r²SCAN run on Co3Pt5 in #65, interstitial copper finished: Cu-induced change in net cell magnetic moment (one atom added) = -0.08 μ_B